DFT (LDA) run on Cs2PtH4 (space group P42/mnm, #136) (remark: doubtful: it includes the strain energy of another functional's geometry) finished: formation energy from the elements = -0.49 eV/atom
PET-OMat-S (machine-learned potential) run on Ga4Al3As7 (space group P1, #1), Al_{Ga}^{0} defect (site 1 of 2), 42-atom cell, from the pure elements finished: E_form = -0.30 eV
HISS run on MgCu2 (space group P63/mmc, #194), (10-10)-oriented surface, 12.8 Å film (remark: doubtful: it includes the strain energy of another functional's geometry) finished: surface energy γ = 1.18 J/m2
MACE-MPA-0 (machine-learned potential) run on Y3Ag8 (space group C2/m, #12) finished: bulk modulus B = 66 GPa
PET-OMAD-S (machine-learned potential) run on Y2ScAu (space group Imm2, #44) finished: formation energy from the elements = -0.42 eV/atom
DFT (LDA) run on γ-MoC (space group P-6m2, #187), Ni_{Mo} defect, 1 in 18 finished: density of states within about 0.4 eV of the Fermi energy = 0.314 states/eV per atom
DFT-r2SCAN run on Pt2Pd3Zn2, (100) film, about 13 Å thick (on the ordered crystal's own axes), with Au for the outermost Pd finished: E_vac − EF = 4.96 eV
DFT-PBEsol run on Sc2PdSi2 (space group P4/mbm, #127) finished: lowest optical phonon frequency at Γ (imaginary shown as negative) = 94.41 cm⁻¹
DFT (LDA) run on ordered Cs0.5K0.5CdP (space group P-3m1, #164), Vac_{Cs}^{0} defect, 24-atom cell, from the pure elements (remark: doubtful: it includes the strain energy of another functional's geometry) finished: E_form = 2.18 eV
DFT-PBEsol run on SrPb4Se5 (space group Immm, #71) (remark: doubtful) finished: me* = 0.28 m0
DFT-HSE06 run on ordered Ge0.5Si0.5C (space group Ama2, #40), (100)-oriented surface, 10.6 Å film (remark: doubtful: it includes the strain energy of another functional's geometry) finished: surface energy γ = -0.28 J/m2
DFT-PBEsol run on olivine-type CoPO4, Ir_{Co} defect, 1 in 8 (remark: not the ground state) finished: substitution energy E_sub = 0.59 eV
AM05 run on NaBC (space group P-6m2), Ge substituting for B, 1 in 12 (remark: doubtful) finished: total spin moment per cell = 0.095 Bohr magnetons, largest local spin magnetic moment μ_spin = 0.002 Bohr magnetons
DFT-PBEsol run on TiTa2Fe3 (space group P4/mmm, #123) finished: density of states within about 0.4 eV of the Fermi energy = 0.800 states/eV per atom, degree of spin polarisation around EF = 52.89 %, largest local spin magnetic moment μ_spin = 1.053 Bohr magnetons
DFT-HSE06 run on ilmenite-type ZnSiO3 (space group R-3), Sb substituting for Zn, 1 in 8 (remark: doubtful: it includes the strain energy of another functional's geometry) finished: substitution energy E_sub = 5.96 eV
DFT-PBEsol run on VNiGa (space group P63/mmc, #194), (11-20)-oriented surface, 4.1 Å film finished: E_vac − EF = 4.98 eV